[PBEsol+D3] beta-silicon carbide, (110) face, H-passivated thin film, t = 6.2 Å (remark: doubtful: it includes the strain energy of another functional's geometry): γ (relative to bulk and molecular H₂) = 0.029 J/m^2
[revPBE] orthorhombic ordered Si₀.₅Ge₀.₅ (Iba2), (100) face, H-passivated thin film, t = 6.8 Å (remark: doubtful: it includes the strain energy of another functional's geometry): γ (relative to bulk and molecular H₂) = 0.207 J/m^2